Calculated properties

Crystal & Symmetry & Case & Theory & Remark & Result \\
\hline
rhombohedral HfAl$_2$BaO$_6$ & R32 & - & DFT-PBEsol & - & lattice parameter along the a axis 5.349 angstrom; lattice constant c 13.10 angstrom; density ρ 7.148 g/cm³; mean distance to the closest neighbouring atom 1.996 angstrom \\
monoclinic Cu$_3$Ni$_2$ & C2/m & - & MACE-MPA-0 (machine-learned potential) & without LO-TO splitting & maximum zone-center phonon frequency (no LO-TO splitting) 240 cm⁻¹ \\
LiMg14Ti & Amm2 & - & DFT-PBEsol & - & mean density of states in a window of roughly ±0.4 eV centred on E$_F$ 0.567 states/eV per atom; spin polarisation of the electronic states near the Fermi level 3.78 %; maximum site-projected spin moment 0.649 μB \\
tetragonal IrTa$_2$ & I4/mcm & - & WC & - & mean density of states in a window of roughly ±0.2 eV centred on E$_F$ 0.851 states/eV per atom \\
ZrTi3O8 & C2/m & -1% biaxial strain in the (001) plane & DFT (LDA) & - & E(ε) − E(0) 2.112 meV/atom; direction-averaged in-plane stress σ$_{ip}$ (positive for tension) -3.119 GPa \\
trigonal MoTiGe & P3m1 & - & DFT (LDA) & - & mean density of states in a window of roughly ±0.2 eV centred on E$_F$ 0.690 states/eV per atom; average Fermi velocity 2.717 10⁵ m/s \\
ReSSe & - & nanosheet & DFT-PBEsol & - & mean distance to the closest neighbouring atom 2.433 angstrom; distance between the outermost atomic planes 3.441 angstrom; lattice parameter along the a axis 3.071 angstrom; avg. NN distance at the Re site (6 neighbors) 2.474 angstrom \\
trigonal GaScCu$_2$O$_4$ & P$\bar{3}$m1 & - & PBE+U & - & lowest optical phonon frequency at Γ (imaginary shown as negative) 47.05 cm⁻¹ \\